DFT results

wurtzite AlN in P63mc, Ru on Al's site, charge +1, no free-carrier scattering, 1e20 defects/cm³, averaged over directions
functional: r²SCAN + T-matrix and Boltzmann transport
remark: this method missed its lab check on dopants that give free carriers; the defect's scattering is probably a little low
lattice thermal conductivity κL at 200 K: 178 W/(m·K)
lattice thermal conductivity κL at 400 K: 105 W/(m·K)
lattice thermal conductivity κL at 600 K: 76.0 W/(m·K)

zinc-blende InAs in F-43m, Zr on In's site, charge +1, no free-carrier scattering, 1e20 defects/cm³
functional: HSE06 (partly with r²SCAN force constants) + T-matrix and Boltzmann transport
remark: the same calculation in r2SCAN missed its lab check on dopants that give free carriers; the defect's scattering is probably a little low
lattice thermal conductivity κL at 200 K: 23.8 W/(m·K)
lattice thermal conductivity κL at 400 K: 13.2 W/(m·K)
lattice thermal conductivity κL at 600 K: 8.93 W/(m·K)

zinc-blende AlAs in F-43m, Ti incorporated on the Al sublattice (Ti_Al), charge +1, no free-carrier scattering, 1e20 defects/cm³
functional: HSE06 (partly with r²SCAN force constants) + T-matrix and Boltzmann transport
remark: the same calculation in r2SCAN missed its lab check on dopants that give free carriers; the defect's scattering is probably a little low
lattice thermal conductivity κL at 200 K: 60.5 W/(m·K)
lattice thermal conductivity κL at 400 K: 35.3 W/(m·K)
lattice thermal conductivity κL at 600 K: 25.3 W/(m·K)

diamond-cubic Ge in Fd-3m, Si interstitial defect (Si_i), neutral, 1e20 defects/cm³
functional: HSE06 (partly with r²SCAN force constants) + T-matrix and Boltzmann transport
remark: the same calculation in r2SCAN missed its lab check; from a small supercell, whose images affect the defect strongly
lattice thermal conductivity κL at 200 K: 52.0 W/(m·K)
lattice thermal conductivity κL at 400 K: 29.5 W/(m·K)
lattice thermal conductivity κL at 600 K: 21.0 W/(m·K)